dimerized Si(100) (2×1) with a single F chemisorbed on every dimer atom, one impact of a neutral 25 eV Kr atom, perpendicular incidence, target point 0.1 Å from the highest Si, line 0.59 Å from F lying 1.5 Å above the top and 0.10 Å from Si lying at the top, substrate at 0 K, snapshot at the projectile's force maximum
functional: r²SCAN
remark: not checked against measurements; one trajectory, not a mean
potential energy relative to the slab at rest and the projectile at infinity: 5.66 eV

reaction SiI₃* → SiI₂* + I* on Ni-terminated δ-Ni₂Si(100) (axes b < a < c) precovered with 13.4 Si per nm², cell cross-section 1.05 nm^2
functional: harmonic transition-state theory on RPBE//rev-vdW-DF2
remark: the surface itself rearranges
lg(k_fwd/s⁻¹) at 200 °C: 5.9
lg(k_fwd/s⁻¹) at 300 °C: 7.1
lg(k_fwd/s⁻¹) at 400 °C: 8.0
300 °C reverse rate constant per site at unit coverages, log10(k/s⁻¹): 2.7